crystal & system & theory & remark & result \\
\hline
an O vacancy with added H near the interface of Al2O3 on As-terminated In0.5Ga0.5As(001) & 2.8 Å into the amorphous Al2O3 from interface 1, the upper As-terminated (001) face of In0.5Ga0.5As against Al2O3 & TASK & one site in one model; one charge is only metastable; the same calculation in HSE06 missed its lab check & +1/0 trap level above the In0.5Ga0.5As valence band edge 1.27 eV \\
V_In near the interface of coherently strained In0.5Ga0.5As on InP(001) & InP side of interface 1, depth 3.7 Å, 4 P first neighbours & r2SCAN & one site in one model; one charge is only metastable; the same calculation in HSE06 missed its lab check & -2/-3 trap level above the In0.5Ga0.5As valence band edge 0.29 eV \\